Computed values

ScNiNO [Pmmm], neutral H interstitial, 32-atom cell, from the pure elements; vdW-DF2 (remark: doubtful: it includes the strain energy of another functional's geometry); formation enthalpy 1.52 eV
L12 Pt3Ti, Ce incorporated on the Ti sublattice (Ce_Ti), sublattice concentration 1/8; DFT (PBEsol); substitutional energy 0.45 eV
NiO4Zn2 [Imma, no. 74], neutral Zn vacancy (V_Zn) (6-fold site), simulation box of 28 atoms; r2SCAN meta-GGA; density of electronic states g(E) within roughly 0.4 eV on either side of the Fermi level 0.361 states/eV per atom
RuSi11Ti6 [P1, no. 1], pair arrangement: intermediate; r2SCAN meta-GGA; density of electronic states g(E) within roughly 0.4 eV on either side of the Fermi level 0.451 states/eV per atom; defect pairing energy (negative when pairing is favourable) -0.563 eV
Nb3Ti4 [I4/mmm, no. 139], (110)-oriented surface, film 9.2 angstroms in thickness; DFT (PBEsol); E_surf 2.07 J/m2
SrMg2Zn9 [C2/m]; vdW-DF2; density of electronic states g(E) within roughly 0.4 eV on either side of the Fermi level 0.290 states/eV per atom
Co3GaAl3 [R-3m]; DFT (PBEsol); computed energy band gap 0.00 eV
CuInPd4 [C2/m, no. 12], neutral Cu on the Pd site (Cu_Pd) (next to 2 Cu, 3 In and 7 Pd), simulation box of 36 atoms; r2SCAN meta-GGA; density of electronic states g(E) within roughly 0.4 eV on either side of the Fermi level 0.432 states/eV per atom
Au2NSr4 [I4/mmm, no. 139], (100)-oriented surface, film 7.6 angstroms in thickness; r²SCAN+SOC; vacuum work function 2.53 eV
LaO6Sc2Y [Pmn2_1, no. 31], neutral Sc on the Y site (Sc_Y), pure-element reservoirs, 40-atom supercell; vdW-DF (remark: doubtful: it includes the strain energy of another functional's geometry); formation enthalpy 0.54 eV
orthorhombic NiGe [Pnma]; BEEF-vdW (remark: doubtful: it includes the strain energy of another functional's geometry); heat of formation -0.24 eV per atom
O8SiTi3 [P3m1, no. 156]; vdW-DF-C09; computed energy band gap 3.46 eV